Within DFT-PBEsol, SnPbSr4S6 (C2/m) (remark: doubtful) is found to have an electron effective mass m* of 0.22 m_0.
Co2CaO3 (Cmmm) was studied in MACE-MPA-0 (machine-learned potential) (remark: doubtful: the cell is unstable against strain in DFT), where its incompressibility equals 72 GPa.
ordered Cd0.5Hg0.5S0.5Se0.5 (I-4m2) was studied in PBEsol+D3 (remark: doubtful: it includes the strain energy of another functional's geometry), where its relative energy E_rel (reference: Pmm2 ordering) equals -0.677 meV atom⁻¹.
C4N5O3 (P-1) (at 4.5 gigapascals) was studied in r2SCAN+D3(BJ), where its average DOS within approximately ±0.4 eV of the Fermi level equals 0.198 states/eV per atom.
SnMnSe4 (P2/m) (spiral magnetic structure, 90° turn angle) was studied in rVV10, where its net spin moment equals 0.0 Bohr magnetons per atom.
Within HSE06+BSE, ZnLuCsF6 (P312) (remark: doubtful) is found to have a lowest direct exciton binding energy of 3.221 eV, an energy of the lowest optically active exciton of 4.931 eV and a real part of the complex refractive index at 589 nm with excitonic effects of 1.507.
Within DFT-PBEsol, Cs2BaZn2Se4 (C2/m) (remark: without LO-TO splitting) is found to have a highest optical phonon frequency at Γ of 229 cm⁻¹.
Within HSE06+D3, CF2OS (P2_1/c) ((010) biaxial strain, ε∥ = -2.25%, ε⊥ = 0) is found to have an average nearest-neighbor distance of 1.381 angstrom, a shortest C nearest-neighbour distance of 1.188 angstrom and a longest C–neighbour distance in the first coordination sphere of 1.188 angstrom.